Simulation summary

Calculations on Ge-site Pb (Pb_Ge) in germanium diselenide (space group No. 122) (sublattice concentration 1/10) with DFT (LDA) (remark: doubtful: it includes the strain energy of another functional's geometry) yield an energy of substitution of 0.77 eV.
Calculations on Nb-site Sn (Sn_Nb) in Ba4Nb2O9 (space group No. 176) (sublattice concentration 1/4) with SevenNet-l3i5 (machine-learned potential) yield an energy of substitution of 5.47 eV.
With mBEEF, we obtain for Mg-site Cr (Cr_Mg) in magnesium metasilicate ilmenite (sublattice concentration 1/8) (remark: doubtful: it includes the strain energy of another functional's geometry) an energy of substitution of 3.67 eV.
With DFT-PBEsol, we obtain for W-site Nb (Nb_W) in TaWMo3N5 (space group No. 156) (sublattice concentration 1/4) an energy of substitution of -2.13 eV.
With MACE-MPA-0 (machine-learned potential), we obtain for W-site Hf (Hf_W) in ZrNbW4 (space group No. 216) (sublattice concentration 1/16) an energy of substitution of 0.99 eV.
Calculations on Al substituting for Si (site 2 of 2) in Sn3Si3N8 (space group C2) (1 in 6) with PET-OMat-S (machine-learned potential) yield an energy of substitution of 0.05 eV.
With DFT (LDA), we obtain for Si substituting for Al in HfCu2Al (space group P63/mmc) (1 in 8) (remark: doubtful: it includes the strain energy of another functional's geometry) an energy of substitution of -0.12 eV.
With hybrid DFT (HSE06), we obtain for Ga substituting for Cd (next to 4 Te) in Cd4ZnSeTe4 (space group I-4m2) (1 in 20) (remark: doubtful: it includes the strain energy of another functional's geometry) an energy of substitution of 1.35 eV.